Simulation summary

Formula & Space group & Functional & Theoretical direct gap E$_{g}$,dir [eV] \\
\hline
C12H8N4O2 & C2/m & LDA & 1.327 \\